With PBEsol, we obtain for a neutral V vacancy in TiV2 (Fd-3m) (24-atom cell, Ti-rich) a formation energy of 0.94 eV.